First-principles data

At the transition-state theory on ωB97M-V//r2SCAN+rVV10 with a CCSD(T) cluster correction level, the reaction Cl* + H* → HCl(g) (recombinative desorption; both atoms leave one Si atom) with both atoms from the first of two neighbouring top atoms that aren't dimerised (SiH-Cl and SiH-H) on Si(001)-2×1, otherwise covered with H, at +3.0% in-plane strain (2.51 nm² cell) (remark: r2SCAN+rVV10 missed its lab check on barriers) shows a base-10 logarithm of the barrier-crossing rate constant in s⁻¹ at 400 °C of -8.1, a base-10 logarithm of the barrier-crossing rate constant in s⁻¹ at 600 °C of -3.0, a base-10 logarithm of the barrier-crossing rate constant in s⁻¹ at 800 °C of 0.1 and a base-10 logarithm of the barrier-crossing rate constant in s⁻¹ at 1000 °C of 2.3.
According to transition-state theory on HSE06-D3(BJ)//r2SCAN+rVV10 with a CCSD(T) cluster correction, the reaction O-MoCl4* + Si2H6 → O-MoHCl3* + SiH2(SiH3)Cl (ligand swap with a co-reactant; following O-H* + MoCl5 → O-MoCl4* + HCl; the grafted Mo is bonded to one O of the surface) on α-cristobalite SiO2(101) with 4.9 single Si-OH groups per nm² (1.63 nm² cell) (remark: not checked against measurements) has a log₁₀ of the first-order rate constant for reaction from the adsorbed state, in s⁻¹, at 300 °C of 5.0 and a log₁₀ of the first-order rate constant for reaction from the adsorbed state, in s⁻¹, at 400 °C of 5.9.
At the transition-state theory on r2SCAN+rVV10 level, the reaction N-H* + SiH3(NSi2H6) → N-SiH3* + disilazane (first ligand exchange) on β-Si3N4(0001), surface coverage 6.0 NH2 nm⁻² and 6.0 NH nm⁻² (1.50 nm² cell) (remark: this method missed its lab check on barriers; a higher saddle may lie on the way; a lower path may exist) shows a log₁₀ of the first-order rate constant for reaction from the adsorbed state, in s⁻¹, at 300 °C of 3.1 and a log₁₀ of the first-order rate constant for reaction from the adsorbed state, in s⁻¹, at 400 °C of 4.3.
At the transition-state theory on RPBE//r2SCAN+rVV10 level, the reaction Mg (adatom) + Al (top layer) → Mg (top layer) + Al (adatom) (an adatom's exchange into the top layer) on clean AlAs (110) (1.36 nm² cell) (remark: not checked against measurements; its electronic state is in doubt) shows a base-10 logarithm of the barrier-crossing rate constant in s⁻¹ at 400 °C of 0.6, a base-10 logarithm of the barrier-crossing rate constant in s⁻¹ at 550 °C of 2.8 and a base-10 logarithm of the barrier-crossing rate constant in s⁻¹ at 700 °C of 4.3.
At the transition-state theory on HSE06-D3(BJ)//r2SCAN+rVV10 with a ωB97M-V cluster correction level, the reaction SiH4(g) → SiH3* + H* (dissociative adsorption; SiH3 goes to the Ge atom and H to the Si atom) at two bonded surface atoms (bare Si and bare Ge) on H/Si(110) surface, H-covered everywhere but the reaction site (1.25 nm² cell) (remark: r2SCAN+rVV10 missed its lab check on barriers) shows a log₁₀ of the first-order rate constant for reaction from the adsorbed state, in s⁻¹, at 800 °C of 9.2 and a log₁₀ of the first-order rate constant for reaction from the adsorbed state, in s⁻¹, at 1000 °C of 9.6.
At the transition-state theory on rev-vdW-DF2//r2SCAN+rVV10 level, the reaction Cl* + H* → HCl (ligand's removal by adsorbed hydrogen; following HCl → Cl* + H*) on clean Ir(111) (1.02 nm² cell) (remark: not checked against measurements; the products lie above the transition state) shows a base-10 logarithm of the barrier-crossing rate constant in s⁻¹ at 100 °C of -0.4, a base-10 logarithm of the barrier-crossing rate constant in s⁻¹ at 200 °C of 2.5, a base-10 logarithm of the barrier-crossing rate constant in s⁻¹ at 300 °C of 4.4 and a base-10 logarithm of the barrier-crossing rate constant in s⁻¹ at 400 °C of 5.8.
At the transition-state theory on HSE06-D3(BJ)//r2SCAN+rVV10 level, the reaction CH3* + H* → CH4(g) (recombinative desorption) at two neighbouring top atoms (Ge-CH3 and Ge-H) on otherwise H-covered Ge(111) (1.25 nm² cell) (remark: r2SCAN+rVV10 missed its lab check on barriers) shows a base-10 logarithm of the barrier-crossing rate constant in s⁻¹ at 300 °C of -9.9, a base-10 logarithm of the barrier-crossing rate constant in s⁻¹ at 400 °C of -6.4 and a base-10 logarithm of the barrier-crossing rate constant in s⁻¹ at 500 °C of -3.9.
At the transition-state theory on HSE06-D3(BJ)//r2SCAN+rVV10 level, the reaction O-H* + SiH3(NiPr2) → O-SiH3* + HNiPr2 (first ligand exchange) on amorphous InGaZnO4 surface with an OH density of 6.9 nm⁻² (1.16 nm² cell) (remark: r2SCAN+rVV10 missed its lab check on barriers; a higher saddle may lie on the way; one patch of a glass that a learned potential made) shows a log₁₀ of the first-order rate constant for reaction from the adsorbed state, in s⁻¹, at 100 °C of 3.2, a log₁₀ of the first-order rate constant for reaction from the adsorbed state, in s⁻¹, at 200 °C of 5.1, a log₁₀ of the first-order rate constant for reaction from the adsorbed state, in s⁻¹, at 300 °C of 6.4 and a log₁₀ of the first-order rate constant for reaction from the adsorbed state, in s⁻¹, at 400 °C of 7.2.